formula; system; method; remark; infrared intensity (per cell, field normal to the surface) [km/mol]
hydroxylated α-cristobalite SiO₂(101) (single silanols, 4.9 OH/nm²); "band of the bend of OH bonded to Si (mixed with the Si-O stretch of OH bonded to Si; motion of the slab's own bonds; the higher in wavenumber of 2 such; 2 modes per cell) at the reacting site before the step O-SiMe3* + MoO2Cl2 → O-MoO2Cl* + SiMe3Cl (earlier: SiMe3(NMe2) binds at O-H and loses NMe2 as HNMe2), cell area 1.6 nm²"; r²SCAN+rVV10; not checked against measurements; 0.5